Computed values

ZnS (F$\bar{4}$3m), S-site O at the 30° Zn-core Shockley partial, Burgers vector 1/6⟨112⟩, line along ⟨110⟩, glide plane (111), core structure: glide set, unreconstructed, one defect per 15.2 Å of line by HSE06 on r2SCAN geometries (remark: the same calculation in r2SCAN missed its lab check in Si) => segregation energy to the dislocation with E$_{F}$ at VBM + 1.05 eV, sign chosen so that positive means attraction 0.31 eV, segregation energy to the dislocation with E$_{F}$ at VBM + 2.42 eV, sign chosen so that positive means attraction 0.47 eV
ZnO (P6$_{3}$mc), Cu_Zn at an (a+c)-type threading mixed dislocation, 1/3⟨11-23⟩(1$\bar{1}$00) slip system, dislocation line along [0001], lowest-energy core configuration found, 1 defect per 10.4 Å of dislocation length by HSE06 on r2SCAN geometries (remark: the same calculation in r2SCAN missed its lab check in Si; may not be converged with the cell's size) => E$_{b}$ to the dislocation (q = 0, E$_{b}$ > 0 attractive) 0.86 eV
Si (Fd$\bar{3}$m), Mo dopant on the Si lattice site at the Shockley partial with 90° between its line and Burgers vector, Burgers vector 1/6⟨112⟩, line along ⟨110⟩, glide plane (111), core structure: glide set, with the double-period reconstruction, one defect per 15.4 Å of line by dielectric-dependent r2SCAN hybrid on r2SCAN geometries (remark: the same calculation in r2SCAN missed its lab check) => segregation energy from the bulk (charge state 0) to the dislocation core (charge state -1), Fermi level at mid-gap, sign chosen so that positive means attraction 0.71 eV
Ge (Fd$\bar{3}$m), He on an interstitial site at the Shockley partial with a 90° angle between Burgers vector and dislocation line, Burgers vector 1/6⟨112⟩, line along ⟨110⟩, glide plane (111), core structure: glide set, with the double-period reconstruction, one defect per 16.1 Å of line by dielectric-dependent r2SCAN hybrid on r2SCAN geometries (remark: the same calculation in r2SCAN missed its lab check in Si; an electronic state is unsure) => E$_{b}$ to the dislocation (q = 0, E$_{b}$ > 0 attractive) 0.45 eV
Ta (Im$\bar{3}$m), helium interstitial at a screw dislocation with Burgers vector b = 1/2⟨111⟩, b = 1/2⟨111⟩, line direction ⟨111⟩, defect spacing of 8.5 Å along the line by RPBE on PBEsol geometries (remark: the same calculation in r2SCAN missed its lab check) => dislocation binding energy E$_{b}$ (E$_{b}$ > 0 means attraction) 0.03 eV
BAs (F-43m), Ge on As's site at the As core of the 30° Shockley partial, Burgers vector 1/6⟨112⟩, line along ⟨110⟩, glide plane (111), core structure: glide set, with its core atoms paired along the line, one defect per 13.5 Å of line by r2SCAN meta-GGA (remark: this method missed its lab check in Si; the clean dislocation would itself be charged; includes the potential of a charged line, which depends on the cell) => E$_{b}$ to the dislocation (q = -1, E$_{b}$ > 0 attractive) 0.75 eV
GaAs (F$\bar{4}$3m), Si_Ga at the Ga core of the perfect 60° dislocation, Burgers vector 1/2⟨110⟩, line along ⟨110⟩, glide plane (111), core structure: glide set, with a 5/7 ring and a single period, one defect per 16.0 Å of line by HSE06 on r2SCAN geometries (remark: the same calculation in r2SCAN missed its lab check in Si; includes the potential of a charged line, which depends on the cell) => segregation energy to the dislocation with E$_{F}$ at VBM + 0.17 eV, sign chosen so that positive means attraction 0.42 eV, segregation energy to the dislocation with E$_{F}$ at VBM + 1.08 eV, sign chosen so that positive means attraction 1.22 eV
InP (F$\bar{4}$3m), Cu_In at the In core of the Lomer edge dislocation, Burgers vector 1/2⟨110⟩, line along ⟨110⟩, glide plane (001), core structure: 5/7 ring, one defect per 16.7 Å of line by HSE06 on r2SCAN geometries (remark: the same calculation in r2SCAN missed its lab check in Si; may be much too strong, as the cell's other dislocations add to the shear; includes the potential of a charged line, which depends on the cell; the crystal between the cell's cores is strongly sheared) => segregation energy to the dislocation with E$_{F}$ at VBM + 0.59 eV, sign chosen so that positive means attraction 1.39 eV, segregation energy to the dislocation with E$_{F}$ at VBM + 0.91 eV, sign chosen so that positive means attraction 0.65 eV
SiC (P6$_{3}$mc), F dopant on the C sublattice at the Si core of the 90° Shockley partial on the basal plane, 4H polytype, Burgers vector 1/3⟨1-100⟩, line along ⟨11-20⟩, glide plane (0001), core structure: glide set, with the single-period reconstruction, one defect per 12.3 Å of line by dielectric-dependent r2SCAN hybrid on r2SCAN geometries (remark: the same calculation in r2SCAN missed its lab check in Si; the clean core has a lower form, which was corrected for) => E$_{b}$ to the dislocation (q = +1, E$_{b}$ > 0 attractive) 2.31 eV
AlAs (F-43m), interstitial Zn at the Al core of the 90° Shockley partial, Burgers vector 1/6⟨112⟩, line along ⟨110⟩, glide plane (111), core structure: glide set, with the double-period reconstruction, one defect per 16.1 Å of line by HSE06 on r2SCAN geometries (remark: the same calculation in r2SCAN missed its lab check in Si; includes the potential of a charged line, which depends on the cell) => E$_{b}$ to the dislocation (q = +2, E$_{b}$ > 0 attractive) 1.60 eV
Pt (Fm$\bar{3}$m), N_i at the 1/2⟨110⟩ 60° dislocation, Burgers vector b = 1/2⟨110⟩, ξ = ⟨110⟩, glide on (111), linear defect density of 1 per 8.3 Å by RPBE on PBEsol geometries (remark: the same calculation in r2SCAN missed its lab check in other metals) => dislocation binding energy E$_{b}$ (E$_{b}$ > 0 means attraction) 0.72 eV
Zr (P6$_{3}$/mmc), Zr-site Fe at an ⟨a⟩ edge dislocation of the prismatic slip system, b = 1/3⟨11-20⟩, ξ ∥ [0001], gliding on (1$\bar{1}$00), periodic images of the defect 10.2 Å apart along the line by DFT (PBEsol) (remark: the same calculation in r2SCAN missed its lab check in other metals) => dislocation binding energy E$_{b}$ (E$_{b}$ > 0 means attraction) 1.24 eV
GaN (P6$_{3}$mc), substitutional Zn on the Ga site at a pure-edge threading dislocation (b = a), Burgers vector 1/3⟨11-20⟩, line along [0001], glide plane (1-100), core structure: 5/7 ring, one defect per 10.4 Å of line by HSE06 on r2SCAN geometries (remark: the same calculation in r2SCAN missed its lab check in Si) => E$_{bind}$ to the dislocation, positive when bound, E$_{F}$ at 51% of E$_{g}$ from the valence band maximum, q$_{core}$ = +1 and q$_{bulk}$ = -1 1.35 eV, E$_{b}$ to the dislocation (q = +1, E$_{b}$ > 0 attractive) 4.38 eV, E$_{b}$ to the dislocation (q = -1, E$_{b}$ > 0 attractive) 0.56 eV
GaSb (F$\bar{4}$3m), Si substituting for Sb at the Sb core of a 30° Shockley partial, Burgers vector 1/6⟨112⟩, line along ⟨110⟩, glide plane (111), core structure: glide set, with its core atoms paired along the line, one defect per 17.3 Å of line by dielectric-dependent r2SCAN hybrid on r2SCAN geometries (remark: the same calculation in r2SCAN missed its lab check in Si; includes the potential of a charged line, which depends on the cell; an electronic state is unsure) => E$_{b}$ to the dislocation (q = -1, E$_{b}$ > 0 attractive) 0.24 eV
BP (F$\bar{4}$3m), N substituting for P at the P core of a 30° Shockley partial, Burgers vector 1/6⟨112⟩, line along ⟨110⟩, glide plane (111), core structure: glide set, with its core atoms paired along the line, one defect per 12.8 Å of line by r2SCAN meta-GGA (remark: this method missed its lab check in Si; includes the potential of a charged line, which depends on the cell) => segregation energy to the dislocation with E$_{F}$ at VBM + 0.15 eV, sign chosen so that positive means attraction 0.73 eV, segregation energy to the dislocation with E$_{F}$ at VBM + 1.15 eV, sign chosen so that positive means attraction 1.90 eV
AlN (P6$_{3}$mc), S substituting for N at a c-type threading screw dislocation (TSD), b = [0001], line direction [0001], lowest-energy core found, one defect every 10.0 Å along the line by HSE06 on r2SCAN geometries (remark: the same calculation in r2SCAN missed its lab check in Si) => E$_{b}$ to the dislocation (q = +1, E$_{b}$ > 0 attractive) 3.11 eV